With PBEsol on HSE06 geometries, we obtain for Ga on Zr's site next to Ga on Zr's site in monoclinic ZrO2 in P21/c (charge -1, spin 1/2, about C1 symmetry, nucleus: Zr with 7 O at 2.03 to 2.29 Å, 2.2 Å from the atom with the most spin) (remark: this charge is never the stable one; the isotropic part lacks core polarization) an axial hyperfine parameter b of ⁹¹Zr (defined by A∥ = a + 2b) of -1.33 MHz.